Calculated properties

When InAlBP₃ (P3m1) is calculated with DFT-PBEsol, the formation energy is -0.07 eV/atom.